* Al2B4SbPAs4 in Cm: r2SCAN meta-GGA calculated band gap 0.51 eV